DFT results

r2SCAN+U predicts that barium zinc pyrovanadate (BaZnV2O7) in P21/c (remark: without LO-TO splitting) has a top optical phonon of 983 cm-1.